Calculations on V_O defect in the interface region of SiO₂ on Si(001) (interface 2, depth 3.9 Å into a-SiO₂, 2 silicon neighbors) with r²SCAN (remark: one site in one model; shallow levels aren't counted) yield a charge state stable for all Fermi levels in the Si band gap of 0.00 e.